DFT results

Formula  Symmetry  Case  Method  Remark  Result
In$_2$Ni$_{12}$VTa  I4/mmm, #139  -  PET-OMat-S (machine-learned potential)  without LO-TO splitting  highest phonon wavenumber at q = 0 (without LO–TO splitting) 270 cm-1
WSbBi  I4/mmm, #139  -  SCAN+rVV10  doubtful: it includes the strain energy of another functional's geometry  formation energy from the elements 0.2 eV per atom
CaLi$_2$AsP  I4mm, #107  -  GGA-PBEsol  -  formation energy from the elements -0.8 eV per atom
Ni$_3$VTi$_2$  R$\bar{3}$m, #166  uniaxial strain ∥ [1$\bar{1}$00]: -2%  GGA-PBEsol  -  mean atomic volume 13 Å3/atom
AsS$_3$F  Pc, #7  -  HSE06+D3  -  calculated minimum direct energy gap 2.657 eV; hole effective mass m$_h$* harmonically averaged over directions 0.817 mₑ
Cd$_2$Ni$_3$Pt$_3$  Pmmm, #47  -  GGA-PBEsol  -  incompressibility 195 GPa
Ga$_2$PdBr$_4$Cl$_2$  I4/mmm, #139  -  PET-OMAD-S (machine-learned potential)  without LO-TO splitting  highest phonon wavenumber at q = 0 (without LO–TO splitting) 353 cm-1
CaCsSbCl$_6$  P312, #149  -  MS2  -  calculated band-gap energy 3.8 eV
SnAuPt$_7$  Imm2, #44  -  MACE-MPA-0 (machine-learned potential)  -  lowest Γ-point phonon frequency excluding acoustic modes (imaginary reported as negative) 63.03 cm-1
Al$_5$Sb$_3$Se$_3$  Pmm2, #25  uniaxial strain ∥ [010]: +2.4%  GGA-PBEsol  -  calculated minimum direct energy gap 0.654 eV
CdNbI$_4$  C2/m, #12  -  rev-vdW-DF2  -  mean density of states in a window of roughly ±0.2 eV centred on E$_F$ 0.710 states/eV per atom
UNI  -  nanosheet  PBEsol+U  -  ionization energy 4.9 eV